Simulation summary

| crystal | system | method | remark | log10(A/s⁻¹) at 25 °C (ZPE term included in A) | log10(A/s⁻¹) at 400 °C (ZPE term included in A) | log10(A/s⁻¹) at 900 °C (ZPE term included in A) |
|---|---|---|---|---|---|---|
| amorphous La2O3 | reaction La-O + H2 → La-H + H-O of one molecule with one La-O bond, at one 2.44 Å bond picked for a low transition state, with the attacked La bonded to 6 O, and the leaving O to 4 La at angles of 90°, 119° and 137° to the bond | transition-state theory on r²SCAN+rVV10 | not checked against measurements; a learned potential made the glass; the attacked bond doesn't fully break; no tunnelling or back reaction | 13.8 | 13.3 | 13.1 |